crystal & case & method & remark & log10 of the uptake rate on oxidised Co over that on SiO2 (150 °C) & log10 of the uptake rate on oxidised Co over that on SiO2 (250 °C) & log10 of the uptake rate on oxidised Co over that on SiO2 (350 °C) \\
\hline
wurtzite CoO(0001) with 5.7 bridging OH per nm² (a model of cobalt's native oxide) versus amorphous SiO2 with 4.1 OH per nm² & initial uptake of tetrakis(ethylmethylamido)hafnium with no inhibitor, precursor partial pressure 10 Pa & transition-state theory on optB88-vdW//r²SCAN+rVV10 (no better than guessing on published processes) & r2SCAN+rVV10 missed its lab check on sticking probabilities; first steps on ideal surfaces, not a film's selectivity; one patch of a glass that a learned potential made; the slab has a lower form; this approach missed its lab check on selectivity; this method nearly closes the oxide's gap; uptake on SiO2 may be too high & 0.0 & 0.0 & 0.0 \\